Computed values

crystal	space group	system	theory	remark	result
Cu2ZnSnS4	I-4	Re substituting for Cu (site 2 of 2), 1 in 8	DFT-PBEsol	-	calculated gap between the highest occupied and lowest unoccupied levels 0.000 eV
Sr3LaAg2Zn2	#8	-	DFT (r2SCAN)	-	average volume per atom 30.4 Å³ per atom
Rb2KAt3	#164	neutral V_At defect (next to 3 K and 3 Rb), 24 atoms/cell	r2SCAN+D3(BJ)	doubtful: the moment doesn't fit the electron count, so bands are partly filled on this k-mesh	total spin magnetic moment of the cell 0.889 μ_B; highest spin magnetic moment among all atomic sites 0.024 μ_B
ordered Mg0.5Hg0.5Se	#1	Li_Hg defect (site 1 of 2), 1 of 8 replaced	hybrid DFT (HSE06)	doubtful: it includes the strain energy of another functional's geometry	substitution energy -0.25 eV
Ag6Cu	R-3	-	r2SCAN+SOC	doubtful: it includes the strain energy of another functional's geometry	formation energy from the elements 0.05 eV atom⁻¹
Rh2In3	P-3m1	(0001) surface, 21.9 Å film	WC	doubtful: it includes the strain energy of another functional's geometry	surface energy per unit area 1.03 J m⁻²
CdI2-type cobalt bromide	-	nanosheet, N = 2 layers	LDA+U	-	highest spin magnetic moment among all atomic sites 2.574 μ_B
PtAu2Zn	#119	neutral Pt_Au defect (site 2 of 2), 32 atoms/cell	hybrid DFT (HSE06)	-	N(E) within ~0.4 eV of EF 0.215 states/eV per atom
TiRu6Si5	Cmmm	-	DFT-PBEsol	-	average volume per atom 12.6 Å³ per atom
LuScTa2O8	P2	-	MACE-MPA-0+D3(BJ) (machine-learned potential)	-	average volume per atom 12.1 Å³ per atom
BaPt2GeBi	#11	(100) surface plane, 4.8-Å-thick slab	HISS	doubtful: it includes the strain energy of another functional's geometry	surface energy per unit area 0.60 J m⁻²
Mg5IrPd4	P4/mmm	Pt substituting for Ir, 1 in 4	DFT-PBEsol	-	N(E) within ~0.4 eV of EF 0.291 states/eV per atom